First-principles data

According to DD-RSH-CAM, a substitutional C impurity at the Ga site in luzonite Ga0.75Al0.25As in P-43m (ordered alloy) has a nearest-neighbour distance d_NN of C (neighbour: As), charge +1 of 2.09 angstrom, a C off-site displacement, q = +1 of 0.02 angstrom, a nearest-neighbour distance d_NN of C (neighbour: As), charge 0 of 2.13 angstrom, a C off-site displacement, q = 0 of 0.01 angstrom, a nearest-neighbour distance d_NN of C (neighbour: As), charge -1 of 1.98 angstrom and a C off-site displacement, q = -1 of 1.10 angstrom.